Calculated properties

HSE06 run on monoclinic hafnium(IV) oxide (P2_1/c), vanadium atom occupying a hafnium lattice site, charge +2, spin 1/2, about C1 symmetry, nucleus: O with 3 Hf at 2.05 to 2.14 Å, 2.55 Å from the atom with the most spin (remark: a lower, rearranged state exists) finished: isotropic ¹⁷O hyperfine coupling a = -17.5 MHz, axial ¹⁷O hyperfine coupling b (A∥ = a + 2b) = -19.0 MHz, quadrupole coupling eQVzz/h of ¹⁷O = -1.08 MHz, field-gradient asymmetry η = 0.64, net spin on the atom (in its Voronoi cell) = 0.111 electrons, net s spin on the atom (in its PAW sphere) = 0.003 electrons
DD-PBE0 on HSE06 geometries run on monoclinic ZrO2 (P21/c), La on Zr's site next to N on O's site, charge +3, spin 1/2, on the O site with 3 Zr at a mean 2.09 Å, about C1 symmetry, nucleus: O with 1 N at 1.34 Å, 2 Zr at 2.19 to 2.44 Å and 1 La at 2.40 Å, 1.34 Å from the atom with the most spin finished: isotropic ¹⁷O hyperfine coupling a = -14.6 MHz, axial ¹⁷O hyperfine coupling b (A∥ = a + 2b) = -28.3 MHz, quadrupole coupling eQVzz/h of ¹⁷O = -11.7 MHz, net spin on the atom (in its Voronoi cell) = 0.154 electrons
r2SCAN on HSE06 geometries run on α-aluminum(III) oxide, interstitial rhodium atom, charge 0, spin 1/2, about C1 symmetry, nucleus: O with 4 Al at 1.91 to 2.06 Å and 1 Rh at 2.26 Å, 2.26 Å from the atom with the most spin (remark: in a test radical the isotropic part was over 25% off the all-electron value) finished: isotropic ¹⁷O hyperfine coupling a = -62.4 MHz, axial ¹⁷O hyperfine coupling b (A∥ = a + 2b) = -9.66 MHz